Relaxed structures from a DFT study of Lu on W's site in free-standing monolayer 2H-WSe2

They can include metastable forms and reference structures, such as a clean host or a free molecule. Learned potentials proposed many of the starting structures, and made any amorphous part.

A slab (LuSe72W35, charge +2, net moment 1 μB), relaxed in r2SCAN+rVV10:
108
Lattice="19.7951 0 0 -9.8975 17.143 0 0 0 19" pbc="T T F"
Se 6.605 1.908 7.833
Se 9.898 1.907 7.823
Se 13.191 1.908 7.832
Se 0.001 2.1 7.83
Se 4.957 4.761 7.833
Se 8.25 4.761 7.835
Se 11.546 4.761 7.835
Se 14.839 4.761 7.832
Se -1.67 4.863 7.802
Se 1.671 4.863 7.802
Se -3.309 7.64 7.831
Se 3.31 7.64 7.831
Se 6.604 7.615 7.826
Se 9.898 7.612 7.831
Se 13.191 7.615 7.825
Se 0 7.652 7.834
Se -4.935 10.457 7.826
Se -1.644 10.48 7.824
Se 1.645 10.48 7.824
Se 4.936 10.457 7.826
Se 8.247 10.462 7.832
Se 11.549 10.462 7.832
Se -6.539 13.272 7.819
Se -3.272 13.314 7.832
Se 0 13.323 7.823
Se 3.273 13.314 7.832
Se 6.54 13.272 7.819
Se -8.078 16.098 7.812
Se 8.08 16.098 7.812
Se -4.853 16.156 7.804
Se -1.628 16.186 7.832
Se 1.629 16.186 7.832
Se 4.855 16.157 7.805
Se 3.271 1.888 7.868
Se 16.524 1.889 7.867
Se 9.898 13.333 7.852
W 6.625 -0.002 9.5
W 9.898 0.011 9.5
W 13.17 -0.001 9.5
W 4.948 2.854 9.5
W 8.257 2.852 9.5
W 11.538 2.852 9.5
W 14.848 2.853 9.5
W -1.662 3.028 9.5
W 1.663 3.029 9.5
W -3.314 5.738 9.5
W 0.001 5.746 9.5
W 3.315 5.737 9.5
W 6.598 5.719 9.5
W 9.898 5.713 9.5
W 13.198 5.719 9.5
W -1.655 8.593 9.5
W 1.656 8.593 9.5
W 4.96 8.568 9.5
W 8.247 8.562 9.5
W 11.549 8.561 9.5
W 14.835 8.568 9.5
W -6.577 11.395 9.5
W -3.287 11.411 9.5
W 0 11.427 9.5
W 3.288 11.412 9.5
W 6.578 11.394 9.5
W 9.898 11.414 9.5
W -8.158 14.199 9.5
W 8.16 14.2 9.5
W -4.915 14.269 9.5
W -1.629 14.276 9.5
W 1.63 14.276 9.5
W 4.916 14.269 9.5
W -6.451 17.066 9.5
W 6.453 17.067 9.5
Lu 9.898 17.114 9.5
Se 3.272 1.888 11.132
Se 16.524 1.888 11.132
Se 9.898 13.333 11.148
Se 6.605 1.908 11.167
Se 9.898 1.907 11.177
Se 13.191 1.908 11.167
Se 0.001 2.1 11.17
Se 4.957 4.761 11.168
Se 8.25 4.761 11.165
Se 11.546 4.761 11.165
Se 14.839 4.761 11.167
Se -1.67 4.863 11.197
Se 1.671 4.863 11.198
Se -3.309 7.64 11.168
Se 3.31 7.64 11.169
Se 6.605 7.615 11.174
Se 9.898 7.612 11.169
Se 13.191 7.615 11.174
Se 0 7.652 11.165
Se -4.935 10.457 11.174
Se -1.644 10.48 11.176
Se 1.645 10.48 11.176
Se 4.936 10.458 11.174
Se 8.247 10.462 11.168
Se 11.549 10.462 11.168
Se -6.539 13.272 11.181
Se -3.272 13.314 11.167
Se 0 13.323 11.177
Se 3.273 13.314 11.167
Se 6.54 13.272 11.181
Se -8.078 16.098 11.188
Se 8.08 16.098 11.188
Se -4.853 16.156 11.196
Se -1.628 16.186 11.168
Se 1.629 16.185 11.168
Se 4.855 16.157 11.195

A slab (LuSe72W35, net moment 1 μB), relaxed in r2SCAN+rVV10:
108
Lattice="19.7951 0 0 -9.8975 17.143 0 0 0 19" pbc="T T F"
Se 6.604 1.907 7.838
Se 9.897 1.907 7.832
Se 13.19 1.907 7.832
Se 0.001 2.078 7.805
Se -1.667 4.835 7.821
Se 1.668 4.836 7.821
Se 4.954 4.763 7.838
Se 8.249 4.761 7.838
Se 11.544 4.762 7.835
Se 14.84 4.765 7.834
Se -3.305 7.635 7.831
Se 0.001 7.643 7.835
Se 3.305 7.634 7.834
Se 6.6 7.614 7.835
Se 9.897 7.615 7.837
Se 13.193 7.616 7.832
Se -4.935 10.459 7.832
Se -1.644 10.476 7.831
Se 1.645 10.476 7.831
Se 4.935 10.458 7.832
Se 8.247 10.466 7.834
Se 11.548 10.468 7.836
Se -6.537 13.277 7.817
Se -3.275 13.317 7.835
Se 0 13.325 7.83
Se 3.275 13.317 7.832
Se 6.54 13.276 7.815
Se -8.086 16.096 7.802
Se 8.099 16.1 7.8
Se -4.87 16.164 7.817
Se -1.63 16.185 7.832
Se 1.63 16.185 7.829
Se 4.874 16.166 7.817
Se 3.288 1.892 7.866
Se 16.506 1.898 7.856
Se 9.9 13.346 7.861
W 9.899 0.002 9.5
W 4.954 2.859 9.504
W 8.253 2.856 9.502
W 11.543 2.856 9.499
W 14.841 2.858 9.498
W -1.666 2.972 9.501
W 1.66 2.978 9.504
W -3.314 5.743 9.501
W 0.001 5.749 9.503
W 3.313 5.742 9.504
W 6.6 5.715 9.503
W 9.897 5.713 9.502
W 13.194 5.716 9.5
W -1.653 8.583 9.502
W 1.653 8.583 9.503
W 4.951 8.567 9.503
W 8.246 8.566 9.502
W 11.549 8.566 9.501
W 14.843 8.567 9.501
W -6.577 11.401 9.501
W -3.288 11.415 9.501
W 0 11.426 9.501
W 3.288 11.416 9.501
W 6.579 11.399 9.5
W 9.896 11.42 9.5
W -8.143 14.205 9.501
W 8.145 14.213 9.498
W -4.917 14.266 9.502
W -1.633 14.28 9.501
W 1.636 14.28 9.499
W 4.917 14.264 9.498
Lu -9.889 17.135 9.498
W -6.477 17.088 9.503
W -3.265 17.136 9.503
W 3.265 17.138 9.497
W 6.489 17.096 9.496
Se 3.287 1.892 11.142
Se 16.505 1.895 11.14
Se 9.897 13.347 11.138
Se 6.606 1.906 11.168
Se 9.899 1.907 11.169
Se 13.19 1.905 11.164
Se -0.001 2.075 11.198
Se -1.668 4.834 11.182
Se 1.667 4.836 11.186
Se 4.955 4.764 11.17
Se 8.251 4.761 11.167
Se 11.546 4.761 11.165
Se 14.84 4.763 11.165
Se -3.306 7.635 11.171
Se 0 7.644 11.17
Se 3.305 7.635 11.173
Se 6.601 7.616 11.17
Se 9.898 7.615 11.166
Se 13.194 7.615 11.169
Se -4.936 10.459 11.17
Se -1.644 10.476 11.172
Se 1.645 10.478 11.172
Se 4.936 10.461 11.17
Se 8.247 10.468 11.167
Se 11.547 10.468 11.165
Se -6.538 13.277 11.186
Se -3.274 13.317 11.167
Se 0.002 13.326 11.171
Se 3.276 13.319 11.166
Se 6.54 13.278 11.181
Se -8.09 16.096 11.2
Se 8.097 16.1 11.194
Se -4.869 16.163 11.188
Se -1.628 16.185 11.17
Se 1.632 16.185 11.168
Se 4.875 16.167 11.177

A slab (LuSe72W35, net moment 3 μB), relaxed in r2SCAN+rVV10:
108
Lattice="19.7951 0 0 -9.8975 17.143 0 0 0 19" pbc="T T F"
Se 6.604 1.907 7.837
Se 9.897 1.908 7.832
Se 13.19 1.908 7.832
Se 0 2.078 7.798
Se -1.665 4.837 7.816
Se 1.666 4.836 7.818
Se 4.953 4.765 7.838
Se 8.249 4.763 7.837
Se 11.545 4.763 7.835
Se 14.841 4.766 7.834
Se -3.305 7.637 7.831
Se 0.001 7.644 7.835
Se 3.305 7.635 7.833
Se 6.601 7.616 7.834
Se 9.897 7.617 7.836
Se 13.193 7.618 7.831
Se -4.937 10.463 7.831
Se -1.644 10.479 7.829
Se 1.645 10.478 7.83
Se 4.937 10.461 7.832
Se 8.247 10.469 7.834
Se 11.548 10.47 7.835
Se -6.541 13.282 7.816
Se -3.277 13.321 7.834
Se 0 13.328 7.829
Se 3.277 13.32 7.833
Se 6.542 13.281 7.814
Se -8.096 16.103 7.799
Se 8.101 16.105 7.795
Se -4.875 16.167 7.816
Se -1.632 16.187 7.832
Se 1.631 16.187 7.83
Se 4.876 16.167 7.813
Se 3.286 1.896 7.866
Se 16.509 1.898 7.861
Se 9.898 13.347 7.862
Lu 0.002 0 9.5
W 9.898 0.004 9.5
W 4.955 2.861 9.504
W 8.252 2.857 9.502
W 11.543 2.857 9.499
W 14.839 2.861 9.498
W -1.662 2.982 9.501
W 1.661 2.982 9.503
W -3.311 5.743 9.5
W 0 5.747 9.502
W 3.311 5.742 9.503
W 6.6 5.717 9.503
W 9.897 5.714 9.501
W 13.195 5.718 9.499
W -1.653 8.586 9.5
W 1.654 8.586 9.502
W 4.952 8.569 9.502
W 8.245 8.568 9.501
W 11.549 8.568 9.5
W 14.843 8.57 9.5
W -6.579 11.405 9.5
W -3.288 11.418 9.5
W 0 11.429 9.5
W 3.289 11.418 9.5
W 6.58 11.404 9.5
W 9.897 11.42 9.5
W -8.145 14.213 9.501
W 8.146 14.213 9.499
W -4.92 14.269 9.501
W -1.635 14.281 9.5
W 1.635 14.281 9.499
W 4.92 14.269 9.498
W -6.483 17.089 9.503
W -3.269 17.138 9.502
W 3.269 17.139 9.498
W 6.485 17.091 9.497
Se 3.286 1.896 11.141
Se 16.508 1.896 11.136
Se 9.896 13.348 11.138
Se 6.605 1.907 11.168
Se 9.899 1.908 11.169
Se 13.191 1.907 11.164
Se -0.002 2.076 11.205
Se -1.667 4.837 11.186
Se 1.665 4.837 11.188
Se 4.954 4.765 11.169
Se 8.25 4.763 11.166
Se 11.546 4.763 11.164
Se 14.841 4.765 11.165
Se -3.306 7.637 11.169
Se 0 7.645 11.168
Se 3.305 7.637 11.171
Se 6.601 7.617 11.17
Se 9.898 7.617 11.165
Se 13.194 7.617 11.168
Se -4.936 10.462 11.169
Se -1.645 10.479 11.171
Se 1.645 10.48 11.171
Se 4.937 10.463 11.169
Se 8.247 10.47 11.166
Se 11.548 10.47 11.166
Se -6.541 13.282 11.186
Se -3.276 13.32 11.166
Se 0.001 13.328 11.17
Se 3.277 13.321 11.165
Se 6.542 13.282 11.183
Se -8.099 16.103 11.205
Se 8.099 16.105 11.201
Se -4.874 16.166 11.188
Se -1.63 16.186 11.169
Se 1.633 16.187 11.167
Se 4.876 16.168 11.183

A slab (LuSe72W35, charge +1, net moment 2 μB), relaxed in r2SCAN+rVV10:
108
Lattice="19.7951 0 0 -9.8975 17.143 0 0 0 19" pbc="T T F"
Se 6.608 1.907 7.831
Se 9.897 1.907 7.824
Se 13.193 1.907 7.831
Se -0.004 2.085 7.818
Se 1.67 4.841 7.815
Se 4.956 4.765 7.83
Se 8.251 4.761 7.83
Se 11.546 4.76 7.833
Se 14.841 4.76 7.831
Se -1.668 4.858 7.801
Se -3.308 7.638 7.83
Se 0.002 7.648 7.83
Se 3.307 7.637 7.825
Se 6.603 7.614 7.828
Se 9.897 7.613 7.83
Se 13.193 7.615 7.824
Se -4.937 10.46 7.826
Se -1.645 10.479 7.822
Se 1.644 10.477 7.824
Se 4.935 10.457 7.826
Se 8.247 10.465 7.831
Se 11.548 10.464 7.831
Se -6.542 13.277 7.816
Se -3.276 13.318 7.83
Se -0.002 13.325 7.823
Se 3.273 13.313 7.831
Se 6.538 13.272 7.816
Se -8.089 16.097 7.792
Se 8.087 16.1 7.82
Se -4.872 16.166 7.815
Se -1.631 16.185 7.826
Se 1.627 16.185 7.831
Se 4.854 16.155 7.803
Se 3.294 1.896 7.856
Se 16.528 1.884 7.873
Se 9.9 13.338 7.856
W 9.893 0.006 9.497
W 4.958 2.86 9.498
W 8.256 2.856 9.497
W 11.543 2.85 9.497
W 14.847 2.854 9.498
W -1.649 3.023 9.499
W 1.673 2.98 9.499
W -3.312 5.736 9.497
W -0.004 5.749 9.497
W 3.316 5.746 9.497
W 6.602 5.715 9.497
W 9.897 5.712 9.497
W 13.198 5.718 9.497
W -1.652 8.59 9.497
W 1.656 8.586 9.497
W 4.952 8.567 9.497
W 8.247 8.565 9.497
W 11.55 8.561 9.497
W 14.836 8.568 9.497
W -6.579 11.399 9.497
W -3.288 11.414 9.496
W -0.001 11.427 9.497
W 3.288 11.412 9.497
W 6.577 11.395 9.498
W 9.897 11.415 9.499
W -8.154 14.203 9.499
W 8.151 14.201 9.5
W -4.919 14.266 9.497
W -1.634 14.279 9.497
W 1.63 14.275 9.497
W 4.914 14.268 9.498
Lu -9.862 17.12 9.502
W -6.481 17.098 9.499
W -3.266 17.138 9.497
W 3.272 17.14 9.498
W 6.453 17.055 9.5
Se 3.295 1.897 11.141
Se 16.527 1.885 11.125
Se 9.9 13.337 11.143
Se 6.609 1.907 11.163
Se 9.897 1.907 11.169
Se 13.193 1.907 11.164
Se -0.005 2.088 11.181
Se 1.67 4.842 11.181
Se 4.957 4.765 11.165
Se 8.251 4.761 11.164
Se 11.546 4.76 11.16
Se 14.841 4.76 11.164
Se -1.668 4.859 11.194
Se -3.308 7.638 11.163
Se 0.002 7.649 11.164
Se 3.307 7.638 11.169
Se 6.602 7.614 11.167
Se 9.898 7.613 11.164
Se 13.193 7.615 11.169
Se -4.936 10.459 11.168
Se -1.645 10.479 11.171
Se 1.643 10.477 11.17
Se 4.934 10.456 11.17
Se 8.247 10.464 11.165
Se 11.549 10.463 11.164
Se -6.54 13.276 11.18
Se -3.276 13.317 11.164
Se -0.002 13.324 11.171
Se 3.272 13.313 11.164
Se 6.537 13.271 11.182
Se -8.086 16.095 11.208
Se 8.085 16.1 11.182
Se -4.871 16.166 11.18
Se -1.63 16.184 11.168
Se 1.627 16.185 11.164
Se 4.853 16.155 11.195

A slab (LuSe72W35, charge +1), relaxed in r2SCAN+rVV10:
108
Lattice="19.7951 0 0 -9.8975 17.143 0 0 0 19" pbc="T T F"
Se 3.307 1.9 7.843
Se 6.607 1.911 7.835
Se 9.898 1.912 7.826
Se 13.19 1.911 7.836
Se 16.494 1.895 7.849
Se -0.001 2.069 7.819
Se -1.671 4.834 7.829
Se 1.672 4.83 7.833
Se 4.959 4.772 7.829
Se 8.253 4.764 7.83
Se 11.543 4.764 7.831
Se 14.838 4.771 7.828
Se -3.303 7.637 7.826
Se 0.001 7.648 7.824
Se 3.304 7.637 7.825
Se 6.601 7.616 7.829
Se 9.898 7.62 7.834
Se 13.194 7.617 7.828
Se -4.932 10.457 7.831
Se -1.641 10.475 7.825
Se 1.642 10.475 7.825
Se 4.933 10.456 7.832
Se 8.251 10.473 7.834
Se 11.544 10.473 7.833
Se -6.513 13.261 7.798
Se -3.267 13.317 7.83
Se 0 13.326 7.825
Se 3.267 13.316 7.832
Se 6.512 13.26 7.799
Se -8.077 16.084 7.82
Se 8.074 16.083 7.824
Se -4.866 16.169 7.826
Se -1.624 16.186 7.823
Se 1.624 16.187 7.825
Se 4.86 16.165 7.822
Se 9.897 13.38 7.88
W 9.897 0.008 9.498
W -1.662 2.949 9.499
W 1.67 2.937 9.499
W 4.95 2.868 9.498
W 8.256 2.86 9.498
W 11.54 2.859 9.498
W 14.848 2.867 9.499
W 3.324 5.749 9.498
W 6.605 5.716 9.498
W 9.898 5.717 9.498
W 13.192 5.717 9.498
W 16.473 5.747 9.498
W -0.001 5.764 9.498
W -1.649 8.583 9.498
W 1.651 8.582 9.498
W 4.95 8.565 9.499
W 8.244 8.57 9.499
W 11.552 8.57 9.498
W 14.845 8.565 9.498
W -6.581 11.404 9.498
W -3.28 11.414 9.498
W 0 11.428 9.498
W 3.281 11.413 9.499
W 6.581 11.404 9.5
W 9.898 11.433 9.5
W -8.083 14.2 9.5
W 8.082 14.196 9.501
W -4.915 14.254 9.498
W -1.63 14.283 9.498
W 1.63 14.283 9.499
W 4.915 14.256 9.5
W -6.481 17.128 9.499
W -3.252 17.137 9.498
W 3.254 17.138 9.499
W 6.47 17.115 9.501
Lu 9.903 17.127 9.502
Se 9.897 13.379 11.121
Se 3.308 1.9 11.155
Se 6.608 1.911 11.161
Se 9.897 1.912 11.17
Se 13.189 1.912 11.162
Se 16.494 1.896 11.151
Se -0.001 2.071 11.18
Se -1.671 4.835 11.168
Se 1.672 4.831 11.164
Se 4.959 4.772 11.168
Se 8.253 4.764 11.166
Se 11.543 4.764 11.165
Se 14.838 4.771 11.168
Se -3.303 7.637 11.17
Se 0.001 7.648 11.173
Se 3.304 7.637 11.172
Se 6.601 7.616 11.168
Se 9.898 7.619 11.163
Se 13.195 7.616 11.168
Se -4.932 10.457 11.166
Se -1.641 10.475 11.171
Se 1.641 10.475 11.172
Se 4.932 10.455 11.167
Se 8.251 10.472 11.165
Se 11.545 10.472 11.165
Se -6.512 13.261 11.199
Se -3.266 13.317 11.166
Se 0 13.326 11.171
Se 3.266 13.316 11.166
Se 6.511 13.26 11.202
Se -8.074 16.082 11.181
Se 8.073 16.083 11.179
Se -4.865 16.168 11.171
Se -1.624 16.186 11.172
Se 1.623 16.187 11.172
Se 4.859 16.166 11.177

A slab (LuSe72W35, charge +1, net moment 2 μB), relaxed in HSE06:
108
Lattice="19.7233 0 0 -9.8616 17.0809 0 0 0 19" pbc="T T F"
Se 6.586 1.901 7.837
Se 9.863 1.902 7.832
Se 13.146 1.901 7.838
Se -0.004 2.101 7.82
Se 8.222 4.746 7.837
Se 11.505 4.745 7.841
Se 14.788 4.746 7.838
Se 1.665 4.833 7.818
Se 4.94 4.751 7.837
Se -1.662 4.853 7.802
Se -3.296 7.614 7.838
Se 0.003 7.626 7.837
Se 3.296 7.613 7.832
Se 6.58 7.588 7.835
Se 9.863 7.587 7.838
Se 13.146 7.589 7.833
Se -4.917 10.423 7.833
Se -1.638 10.443 7.831
Se 1.638 10.442 7.832
Se 4.917 10.42 7.832
Se 8.217 10.427 7.837
Se 11.508 10.426 7.838
Se -6.512 13.227 7.819
Se 6.509 13.222 7.818
Se -3.262 13.27 7.837
Se -0.002 13.278 7.831
Se 3.259 13.265 7.838
Se -8.043 16.031 7.79
Se 8.04 16.034 7.821
Se -4.849 16.107 7.818
Se -1.624 16.127 7.833
Se 1.62 16.128 7.838
Se 4.828 16.093 7.802
Se 3.285 1.892 7.864
Se 16.471 1.877 7.886
Se 9.866 13.289 7.864
W 9.857 0.008 9.501
W 8.227 2.848 9.501
W 11.503 2.842 9.501
W 14.788 2.849 9.501
W 4.944 2.853 9.5
W -1.64 3.037 9.5
W 1.674 2.985 9.5
W -3.297 5.718 9.501
W -0.005 5.734 9.501
W 3.303 5.728 9.5
W 6.579 5.697 9.5
W 9.862 5.693 9.501
W 13.152 5.698 9.501
W 4.936 8.538 9.501
W 8.218 8.534 9.501
W 11.509 8.532 9.501
W 14.783 8.54 9.501
W -1.645 8.561 9.501
W 1.652 8.558 9.501
W -6.553 11.359 9.501
W -3.275 11.375 9.501
W -0.001 11.388 9.501
W 3.276 11.372 9.501
W 6.552 11.356 9.501
W 9.862 11.372 9.501
W -8.113 14.147 9.5
W 8.114 14.138 9.501
W -4.899 14.215 9.501
W -1.627 14.229 9.501
W 1.625 14.225 9.501
W 4.893 14.218 9.501
W -6.446 17.034 9.5
W 6.412 16.983 9.501
Lu -9.824 17.059 9.5
W -3.252 17.076 9.501
W 3.261 17.078 9.501
Se 3.285 1.892 11.136
Se 16.472 1.877 11.115
Se 9.866 13.289 11.137
Se 6.586 1.902 11.163
Se 9.862 1.902 11.17
Se 13.146 1.901 11.165
Se -0.004 2.101 11.18
Se 8.222 4.746 11.164
Se 11.504 4.745 11.161
Se 14.788 4.746 11.165
Se 1.665 4.832 11.183
Se 4.94 4.751 11.164
Se -1.661 4.853 11.2
Se -3.296 7.614 11.164
Se 0.003 7.626 11.165
Se 3.296 7.612 11.169
Se 6.58 7.588 11.167
Se 9.862 7.587 11.164
Se 13.146 7.589 11.17
Se -4.917 10.424 11.169
Se -1.638 10.443 11.172
Se 1.638 10.441 11.171
Se 4.917 10.42 11.17
Se 8.217 10.427 11.164
Se 11.508 10.426 11.164
Se -6.512 13.227 11.183
Se 6.509 13.222 11.183
Se -3.262 13.271 11.165
Se -0.002 13.278 11.172
Se 3.259 13.265 11.165
Se -8.043 16.031 11.21
Se 8.041 16.034 11.18
Se -4.849 16.107 11.182
Se -1.624 16.127 11.169
Se 1.62 16.128 11.164
Se 4.828 16.093 11.2

A slab (LuSe72W35, charge +1), relaxed in HSE06:
108
Lattice="19.7233 0 0 -9.8616 17.0809 0 0 0 19" pbc="T T F"
Se 3.312 1.911 7.833
Se 6.591 1.902 7.84
Se 9.861 1.903 7.834
Se 13.146 1.903 7.84
Se -0.006 2.095 7.813
Se 8.226 4.748 7.834
Se 11.505 4.745 7.839
Se 14.787 4.749 7.834
Se -1.663 4.845 7.811
Se 1.669 4.806 7.845
Se 4.944 4.755 7.84
Se -3.291 7.612 7.836
Se 0.006 7.622 7.832
Se 3.294 7.609 7.827
Se 6.58 7.587 7.834
Se 9.863 7.589 7.84
Se 13.148 7.59 7.833
Se -4.914 10.423 7.836
Se -1.636 10.441 7.829
Se 1.636 10.437 7.83
Se 4.915 10.413 7.834
Se 8.223 10.431 7.84
Se 11.508 10.43 7.834
Se -6.495 13.215 7.812
Se 6.485 13.207 7.801
Se -3.257 13.273 7.832
Se -0.004 13.278 7.83
Se 3.252 13.263 7.838
Se -8.049 16.024 7.814
Se 8.024 16.018 7.833
Se -4.864 16.122 7.845
Se -1.624 16.126 7.827
Se 1.614 16.129 7.834
Se 4.82 16.091 7.801
Se 16.461 1.874 7.88
Se 9.856 13.318 7.881
Lu 0.027 0.013 9.498
W 3.368 0.018 9.5
W 9.855 0.005 9.5
W 11.502 2.844 9.5
W 1.701 2.905 9.5
W 4.943 2.853 9.501
W 8.228 2.855 9.501
W 14.793 2.855 9.5
W -1.632 3.008 9.5
W -3.303 5.719 9.5
W -0.011 5.741 9.5
W 3.311 5.737 9.501
W 6.588 5.696 9.501
W 9.864 5.693 9.501
W 13.15 5.697 9.5
W 4.933 8.53 9.5
W 8.215 8.538 9.501
W 11.51 8.538 9.501
W 14.789 8.538 9.5
W -1.64 8.558 9.5
W 1.651 8.552 9.5
W -6.559 11.358 9.501
W -3.269 11.38 9.5
W 0.001 11.386 9.499
W 3.272 11.368 9.5
W 6.553 11.36 9.5
W 9.87 11.382 9.501
W 8.055 14.12 9.5
W -8.069 14.162 9.501
W -4.893 14.199 9.501
W -1.628 14.233 9.5
W 1.62 14.228 9.499
W 4.896 14.212 9.5
W 6.396 16.996 9.5
W -3.237 17.077 9.501
W 3.254 17.074 9.5
Se 16.461 1.873 11.12
Se 9.855 13.319 11.12
Se 3.311 1.91 11.169
Se 6.591 1.902 11.162
Se 9.862 1.903 11.167
Se 13.146 1.903 11.16
Se -0.007 2.094 11.186
Se 8.226 4.748 11.168
Se 11.505 4.745 11.162
Se 14.788 4.749 11.167
Se -1.663 4.845 11.189
Se 1.669 4.805 11.156
Se 4.944 4.756 11.163
Se -3.291 7.612 11.164
Se 0.006 7.622 11.168
Se 3.293 7.61 11.174
Se 6.58 7.587 11.167
Se 9.863 7.589 11.162
Se 13.148 7.59 11.168
Se -4.913 10.422 11.165
Se -1.636 10.441 11.17
Se 1.636 10.437 11.169
Se 4.914 10.413 11.166
Se 8.222 10.432 11.161
Se 11.508 10.43 11.167
Se -6.495 13.215 11.19
Se 6.484 13.208 11.199
Se -3.256 13.272 11.169
Se -0.003 13.278 11.169
Se 3.252 13.263 11.161
Se -8.05 16.025 11.186
Se 8.025 16.019 11.165
Se -4.864 16.122 11.156
Se -1.623 16.126 11.174
Se 1.615 16.128 11.165
Se 4.821 16.091 11.198

A slab (LuSe72W35, charge +1), relaxed in HSE06:
108
Lattice="19.7233 0 0 -9.8616 17.0809 0 0 0 19" pbc="T T F"
Se 6.588 1.901 7.836
Se 9.863 1.901 7.832
Se 13.147 1.9 7.838
Se -0.003 2.104 7.821
Se 8.224 4.746 7.837
Se 11.506 4.744 7.841
Se 14.79 4.745 7.837
Se 1.666 4.833 7.819
Se 4.941 4.751 7.837
Se -1.661 4.856 7.8
Se -3.295 7.615 7.837
Se 0.004 7.627 7.836
Se 3.297 7.613 7.831
Se 6.581 7.588 7.834
Se 9.864 7.586 7.837
Se 13.147 7.588 7.832
Se -4.917 10.424 7.832
Se -1.638 10.444 7.83
Se 1.638 10.441 7.831
Se 4.917 10.419 7.831
Se 8.218 10.426 7.837
Se 11.509 10.426 7.837
Se -6.514 13.228 7.822
Se 6.509 13.221 7.819
Se -3.262 13.271 7.836
Se -0.002 13.278 7.83
Se 3.258 13.264 7.837
Se -8.05 16.035 7.795
Se 8.036 16.032 7.822
Se -4.851 16.108 7.821
Se -1.624 16.127 7.832
Se 1.62 16.127 7.838
Se 4.826 16.091 7.801
Se 3.287 1.895 7.861
Se 16.474 1.876 7.888
Se 9.864 13.287 7.862
W 9.857 0.007 9.501
W 8.228 2.848 9.5
W 11.504 2.841 9.501
W 14.79 2.848 9.501
W 4.945 2.852 9.5
W -1.638 3.041 9.5
W 1.679 2.983 9.5
W -3.296 5.719 9.501
W -0.005 5.736 9.5
W 3.305 5.73 9.5
W 6.581 5.696 9.5
W 9.863 5.693 9.5
W 13.153 5.698 9.501
W 4.937 8.537 9.5
W 8.219 8.533 9.5
W 11.509 8.531 9.5
W 14.784 8.541 9.501
W -1.645 8.562 9.5
W 1.652 8.557 9.5
W -6.554 11.358 9.501
W -3.275 11.376 9.501
W -0.001 11.387 9.501
W 3.277 11.371 9.5
W 6.552 11.354 9.5
W 9.864 11.373 9.5
W 8.117 14.135 9.501
W -8.12 14.151 9.5
W -4.897 14.215 9.501
W -1.628 14.229 9.501
W 1.624 14.224 9.501
W 4.892 14.217 9.501
W -6.454 17.038 9.5
W 6.408 16.979 9.501
Lu -9.835 17.065 9.5
W -3.251 17.078 9.5
W 3.261 17.076 9.501
Se 3.287 1.895 11.139
Se 16.475 1.876 11.114
Se 9.864 13.287 11.139
Se 6.587 1.901 11.164
Se 9.863 1.901 11.169
Se 13.147 1.9 11.165
Se -0.003 2.104 11.179
Se 8.224 4.746 11.164
Se 11.506 4.744 11.161
Se 14.79 4.745 11.164
Se 1.667 4.833 11.181
Se 4.941 4.751 11.163
Se -1.661 4.856 11.2
Se -3.295 7.615 11.164
Se 0.004 7.627 11.164
Se 3.297 7.613 11.169
Se 6.581 7.588 11.166
Se 9.863 7.586 11.164
Se 13.147 7.589 11.169
Se -4.917 10.424 11.169
Se -1.638 10.444 11.171
Se 1.638 10.441 11.17
Se 4.917 10.418 11.17
Se 8.218 10.426 11.163
Se 11.509 10.426 11.164
Se -6.514 13.228 11.18
Se 6.509 13.221 11.182
Se -3.262 13.271 11.166
Se -0.002 13.278 11.171
Se 3.258 13.264 11.165
Se -8.049 16.035 11.205
Se 8.038 16.031 11.18
Se -4.851 16.109 11.179
Se -1.625 16.127 11.169
Se 1.619 16.127 11.164
Se 4.826 16.091 11.201
